We ran r2SCAN+rVV10 on Dy$_6$HfMgS$_3$Sc$_2$Se$_{11}$ (P2/m, monoclinic) and found that its ratio of the highest to the middle plasma frequency is 7.5.